Computed values

[LDA on PBEsol geometries] RuAl (Pm-3m), antisite disorder, long-range order parameter 0.00, where 1 is ordered and 0 random, begun with parallel moments (remark: a cell changed shape, which a film might not allow; it may no longer have this structure; relaxed without spin): average local moment magnitude = 0.00 μ_B, largest local magnetic moment magnitude = 0.00 μ_B
[r2SCAN on PBEsol geometries] amorphous phase of Co50Ti50, melt-quench structure, spins initialised parallel (remark: some moments ended antiparallel, which may not be the lowest order; this functional tends to overestimate metals' moments; a learned potential made the glass): mean magnitude of the local magnetic moments = 0.33 μ_B, largest atomic moment (magnitude) = 1.40 μ_B
[LDA on PBEsol geometries] CoSi2 (Fm-3m, cubic), anti-site disordering, Bragg–Williams order parameter 0.50, with 1 for perfect order and 0 for complete disorder, initialized ferromagnetically (remark: the lattice partly rebuilt itself on relaxing; a cell changed shape, which a film might not allow; not fully relaxed): average local moment magnitude = 0.01 μ_B, largest local magnetic moment magnitude = 0.98 μ_B
[LDA on PBEsol geometries] amorphous phase of Co35Al65, melt-quench structure, spins initialised parallel (remark: a learned potential made the glass): mean magnitude of the local magnetic moments = 0.00 μ_B, largest atomic moment (magnitude) = 0.01 μ_B
[DFT-PBEsol] Ni3Al (Pm-3m, cubic), randomly distributed substitutional Al on Ni sites, defect concentration 16% on the Ni sublattice, 12.0 per 100 sites overall, FM starting configuration (remark: any ferromagnetism of this host is weak, and may not be real): average local moment magnitude = 0.00 μ_B, largest local magnetic moment magnitude = 0.00 μ_B